Simulation summary

- MnCu8 in I4/mmm: DFT (r2SCAN) resistivity times mean free path along worst axis 11.3 ×10⁻¹⁶ Ω m²
- MgMnAu2 in P4/mmm: DFT (r2SCAN) mean Bader basin volume (Mg) 5.7 Å³, mean Bader basin volume (Mn) 11.4 Å³, mean Bader basin volume (Au) 25.5 Å³
- Ni2Cu2Zn in C2/m: DFT (r2SCAN) field gradient Vzz (Ni) -1.41 ×10²¹ V/m², field gradient's asymmetry (Ni) 0.86, quadrupole coupling size (Ni) 5.52 MHz, highest NQR line (Ni) 3.08 MHz, field gradient Vzz (Cu) 0.94 ×10²¹ V/m², field gradient's asymmetry (Cu) 0.84
- Sr7Pd4O15 in Pc: DFT (r2SCAN) bulk modulus 108 GPa
- CaMn6As4 in P-6m2: DFT (r2SCAN) field gradient Vzz (Ca) -1.72 ×10²¹ V/m², field gradient's asymmetry (Ca) 0.00, quadrupole coupling size (Ca) 1.70 MHz, highest NQR line (Ca) 0.365 MHz
- KCr5O8 in C2/m: r2SCAN+U volume 11 Å³/atom
- SrMgBe2F8 in C2/m: DFT (r2SCAN) energy above hull 31 meV/atom, cohesive energy 5.28 eV/atom, density 3.13 g/cm³
- Ca3Mg2Ni2As4 in P-3m1: DFT (r2SCAN) formation energy -1.0 eV/atom
- NaAg2AsO4 in I-42m: hybrid DFT (HSE06) calculated least direct gap 2.29 eV, calculated band gap with spin-orbit coupling 2.16 eV
- Y3Ag3Al8 in Immm: DFT (r2SCAN) nearest neighbours (Ag–Al) 2.60 Å, nearest neighbours (Al–Al) 2.60 Å, nearest neighbours (Y–Al) 3.10 Å
- Ti2Co3Sn in P-3m1: DFT (r2SCAN) plasma frequency 1.75 eV, rms Fermi velocity 2.60 ×10⁵ m/s, resistivity times mean free path 45.3 ×10⁻¹⁶ Ω m², lowest plasma frequency 1.67 eV, highest plasma frequency 1.88 eV, resistivity times mean free path along best axis 38.4 ×10⁻¹⁶ Ω m²
- Y2VO5 in P212121: r2SCAN+U bulk over shear modulus 2.35, longitudinal sound speed 7.00 km/s, transverse sound speed 3.65 km/s, mean sound speed 4.08 km/s, Debye temperature 521 K, minimum lattice thermal conductivity 1.5 W/(m K)
- V2CrNi9 in P4/mmm: DFT (r2SCAN) width of hyperbolic range 0.00 eV, mean interband ε2 from 800 to 2500 nm 59
- TiNb5Rh6 in Immm: DFT (r2SCAN) mean Bader basin volume (Ti) 8.9 Å³, mean Bader basin volume (Nb) 13.7 Å³, mean Bader basin volume (Rh) 18.3 Å³
- GdAgZnP2 in P3m1: hybrid DFT (HSE06) calculated band gap 0.9 eV
- Co2Ir3 in R-3m: DFT (r2SCAN) interband ε2 (0.5 eV) 163, interband ε2 (0.75 eV) 99, interband ε2 (1 eV) 84, interband ε2 (1.25 eV) 63, interband ε2 (1.5 eV) 52, interband ε2 (2 eV) 28